Calculated properties

| Crystal | Space group | System | Functional | Remark | Result |
|---|---|---|---|---|---|
| triclinic Fe3Nb3O11S | P1 | well-separated dopants | SCAN+rVV10 | not the ground state; doubtful: the run may have ended in a false, metastable or unconverged electronic or spin state | net spin moment of the cell 28 μB |
| Hf4CN3 | P-3m1 | (10-10) surface, 5.5 Å film | PET-MAD-S 1.6 (machine-learned potential) | - | surface energy 2.59 J/m² |
| monoclinic CGeSi2(010) surface | C2/m | 8.8 Å thick film | r2SCAN | doubtful: it includes the strain energy of another functional's geometry | surface energy 1.06 J/m² |
| monoclinic HfMo8Nb2 | C2/m | - | HSEsol | - | theoretical band gap 0.00 eV |
| cubic AgAuGaSc(110) surface | F-43m | 9.2 Å thick film | HSE06 | - | work function 3.96 eV |
| orthorhombic ordered GaSe0.75S0.25 | Pmc21 | - | HSE06+D3 | - | theoretical smallest direct gap 2.071 eV |
| tetragonal PdPt2Zn4 | I4/mmm | neutral antisite Zn on the Pt sublattice, 28-atom host supercell, chemical potentials taken from the elemental phases | r2SCAN | - | formation energy 1.46 eV |
| orthorhombic AsIn3S2(100) surface | Immm | 7.9 Å thick film | PET-MAD-S 1.6 (machine-learned potential) | - | surface energy 0.41 J/m² |
| monoclinic Cd3MgSe3Te3Zn2 | Cm | - | HSE06 | - | energy of mixing from MgCd3Zn2Se6 and MgCd3Zn2Te6 in the Cm structure 14.74 meV/atom |
| monoclinic ordered Mg0.5Cd0.5Se0.75Te0.25 | Cm | neutral vacant Se site (next to 1 Cd and 3 Mg), periodic cell with 32 atoms | GW (G0W0@PBE) | - | theoretical widest gap near the Fermi level 2.502 eV; theoretical gap between filled and empty levels 2.502 eV |
| L12 Pt3V | - | - | PBEsol+DMFT | - | largest lasting moment of a d shell in the paramagnet 1.344 μB; largest instantaneous moment of a d shell 2.214 μB |
| orthorhombic BiSb4Sc5 | Immm | neutral vacant Sc site (site 2 of 3), periodic cell with 30 atoms | LDA | - | density of states within about 0.4 eV of the Fermi level 0.352 states/eV per atom |